Simulation summary

* monoclinic sodium aluminum nickel oxide (Na2AlNiO4) (P2/m, monoclinic): r2SCAN meta-GGA (remark: not the ground state) volume 10 Å³ per atom
* SiGe5N8 (Pm): r2SCAN meta-GGA volume 12 Å³ per atom